Calculated properties

We ran r2SCAN meta-GGA on In2AlN3 (indium aluminum nitride) (Cmc21, No. 36) and found that its G is 77 GPa and its elastic modulus is 200 GPa.

When CuCdGaS3 (copper cadmium gallium sulfide) (C2221, No. 20) is calculated with r2SCAN meta-GGA, the G is 28 GPa and the elastic modulus is 75 GPa.

When Y3ScO6 (yttrium scandium oxide) (R-3, No. 148) is calculated with r2SCAN meta-GGA, the G is 68 GPa and the elastic modulus is 179 GPa.

When BGO (Bi4Ge3O12) is calculated with r2SCAN meta-GGA, the G is 45 GPa and the elastic modulus is 108 GPa.